When Ag2BaSnSe4(010) (I222) on a KPrS2(0001) (R-3m) substrate is calculated with r²SCAN+rVV10, the interfacial work of separation is 0.231 J/m2, the minimum atom–atom distance between film and substrate is 3.31 Å and the interfacial dipole shift is 1.68 eV. Experimentally, Ni on ZrO2 has a work of adhesion of 0.9 J/m² (liquid metal). We ran r²SCAN+rVV10 on a film of Ni(001) on ZrO2(−111) (baddeleyite type) (remark: this method failed a lab check: a work of adhesion's change between two substrates) and found that its interfacial work of separation is 1.63 J/m2, its effective work of adhesion min(W_sep, 2γ_metal) is 1.63 J/m2 and its contact angle is 116 °. We ran r²SCAN+rVV10 on BeSiN2(100) (Pna2_1) on a SnSe(100) (Pnma) substrate and found that its interfacial work of separation is 1.38 J/m2, its minimum atom–atom distance between film and substrate is 2.17 Å and its interfacial dipole shift is 0.888 eV. When ScAlCO(01-12) (R-3m) on a HfO2(101) (P4_2/nmc) substrate is calculated with r²SCAN+rVV10, the interfacial work of separation is 1.03 J/m2, the minimum atom–atom distance between film and substrate is 1.81 Å and the interfacial dipole shift is -0.584 eV. We ran r²SCAN+rVV10 on ZrO2(101) (P4_2/nmc) on a MoS2(0001) (P6_3/mmc) substrate and found that its interfacial work of separation is 0.355 J/m2, its minimum atom–atom distance between film and substrate is 2.92 Å and its interfacial dipole shift is -0.0130 eV. When MoTe2(0001) (P6_3/mmc) on a MgCl2(0001) (P-3m1) substrate is calculated with r²SCAN+rVV10, the interfacial work of separation is 0.238 J/m2, the minimum atom–atom distance between film and substrate is 3.97 Å and the interfacial dipole shift is 0.181 eV. When CdF2(111) (Fm-3m) on a CdCl2(0001) (R-3m) substrate is calculated with r²SCAN+rVV10, the interfacial work of separation is 0.383 J/m2, the minimum atom–atom distance between film and substrate is 3.04 Å and the interfacial dipole shift is 0.722 eV. When MgI2(01-11) (P-3m1) on an OsSb2(010) (Pnnm) substrate is calculated with r²SCAN+rVV10, the interfacial work of separation is 0.266 J/m2, the minimum atom–atom distance between film and substrate is 2.96 Å and the interfacial dipole shift is -0.0480 eV.